Cs2RuCl5Br (I4mm), uniaxial [100] strain of +1.5% by AM05 -> net moment 0.2 μB per atom
Zr6MnNi (I4/mmm) by optPBE-vdW -> calculated band gap 0.0 eV
ordered MnAl1.5Ga1.5 (C222), -2.4% isotropic strain within the (001) plane by PET-OMat-S (machine-learned potential) -> energy relative to the unstrained cell 11.57 meV/atom, mean in-plane stress, positive in tension -5.387 GPa
Nb4Fe5Ge (P4/mmm) by PBEsol -> energy of formation -0.1 eV per atom
Pb2ScBiO6 (Fm-3m) by HSEsol -> calculated band gap 3.6 eV
Y8C2BiSb3 (Amm2) by BEEF-vdW -> density of states within about 0.4 eV of the Fermi level 0.718 states/eV per atom
WIr (Cmmm), [001]–[100] shear strain: +3% by r2SCAN -> density of states within about 0.2 eV of the Fermi level 0.693 states/eV per atom, mean Fermi velocity 4.156 10⁵ m/s, energy relative to the unstrained cell 7.533 meV/atom, shear stress 5.295 GPa
WAlO4 (Cmmm), +1.5% isotropic strain within the (001) plane by PBEsol -> density of states within about 0.2 eV of the Fermi level 0.225 states/eV per atom, energy relative to the unstrained cell 6.966 meV/atom, mean in-plane stress, positive in tension 7.358 GPa
ZrRuCoIn (F-43m) by PBEsol -> volume 16 Å³ per atom
H6SeSBr2 (R3m), -1% biaxial strain in the (0001) plane by HSE06+BSE -> binding energy of the lowest direct exciton 0.777 eV, energy of the lowest bright exciton 4.868 eV, refractive index at 589 nm with excitons 2.247
TaS2 (R3m), at 6 GPa by LDA -> density of states within about 0.2 eV of the Fermi level 0.715 states/eV per atom, mean Fermi velocity 3.126 10⁵ m/s
C6H6N4O2 (P-1), +2% biaxial strain in the (100) plane by HSE06+D3(BJ) -> calculated smallest direct gap 3.983 eV
C14H8S6 (P21/c), under 1 GPa by HSE06+D3(BJ) (remark: doubtful: the cell isn't fully relaxed) -> lowest optical phonon at the zone centre (negative if imaginary) 16.69 cm⁻¹
moissanite-6H (SiC), P63mc (form 2) before relaxation by PBEsol -> energy relative to the R3m structure -0.81 meV/atom
InB4N5 (I-4) by HSE06 -> volume 7 Å³ per atom
Mg2CdAs2O8 (P-1) by PBEsol -> energy of formation -1.8 eV per atom
BaLa2Se3 (P-3m1) by HSE06 -> density of states within about 0.2 eV of the Fermi level 0.344 states/eV per atom
Ti2Zn3Rh3 (R-3m) by PBEsol -> density of states within about 0.2 eV of the Fermi level 1.004 states/eV per atom
CrBO4 (I-4) by WC -> net moment 0.2 μB per atom
IrPt4Al5 (P4/mmm), fixed IrCo4Al5 cell by r²SCAN+rVV10 -> density of states within about 0.2 eV of the Fermi level 0.281 states/eV per atom
MnCu3Te4 (P-42m), fixed MnFe3Te4 cell by PBEsol+DMFT -> calculated band gap 0.0 eV
ordered GaAs0.2Sb0.8 (I-4), fixed In5AsSb4 cell by SevenNet-0+D3(BJ) (machine-learned potential) -> bulk modulus 13 GPa
Ca2HgO3 (P-3m1) by PBEsol -> static permittivity 21
Ca5B3O9F (Cm), +6.75% shear strain between [100] and [010] by HSEsol -> calculated smallest direct gap 5.931 eV, median energy of the optical transitions 12.20 eV